crystal; space group; system; theory; remark; result
PbZn3SSe3; Pmm2; -; DD-PBE0; -; computed lowest direct bandgap 2.288 eV
Ba3GeSe5; I4/mcm; -; PBEsol; -; "single-crystal elastic constant C13 30.07 GPa; single-crystal elastic constant C33 63.06 GPa; single-crystal elastic constant C44 31.05 GPa; Poisson's ratio ν_H in the Hill approximation 0.260; polycrystalline longitudinal sound velocity 3.433 km s⁻¹; polycrystalline transverse sound velocity 1.954 km s⁻¹"
Ga2CS; P-4m2; -; PBEsol; "doubtful: two programs disagree under PBEsol; without LO-TO splitting"; maximum zone-center phonon frequency (no LO-TO splitting) 640 cm^-1
SnGeSb2Se5; R3m; -; MS-PBEl; doubtful: it includes the strain energy of another functional's geometry; formation energy -0.18 eV/atom
Zn2BeMgTe4; R3m; -; MACE-MPA-0 (machine-learned potential); -; average volume per atom 29.2 Å³ per atom
Ga2In5P7; I-4m2; -; r2SCAN; -; formation energy -0.39 eV/atom
YScAg2Ge2; P3m1; -; PBEsol; -; "single-crystal elastic constant C33 137.2 GPa; single-crystal elastic constant C44 58.24 GPa; Poisson's ratio ν_H in the Hill approximation 0.272; polycrystalline longitudinal sound velocity 4.827 km s⁻¹; polycrystalline transverse sound velocity 2.700 km s⁻¹; Debye temperature derived from elastic moduli 333.7 K"
B2 GaCo; Pm-3m; +3% biaxial strain in the (111) plane, other dimensions held; r2SCAN; -; "average nearest-neighbor distance 2.463 Å; shortest bond length from Ga to its first coordination sphere 2.463 Å; maximum first-shell Ga–neighbour separation r_max 2.529 Å"